Calculated properties

crystal & symmetry & system & method & remark & result \\
\hline
SnSi5C6 & P3m1 & at 4.5 GPa & GGA-PBEsol & without LO-TO splitting & highest Γ-point phonon frequency 956 cm-1 \\
B2NSb & R3m & - & LDA & - & E_f 0.5 eV/atom \\
EuCu4P2 & P42/mnm & - & PBE+U & - & average volume per atom 15 Å3/atom \\
Sc3TlC & Pm-3m & - & LDA & - & E_f -0.8 eV/atom \\